Simulation summary

Re (0001)/Te2O5 (001) stack by r2SCAN+rVV10 (remark: this method failed a lab check: work of separation) => work of separation 2.47 J/m^2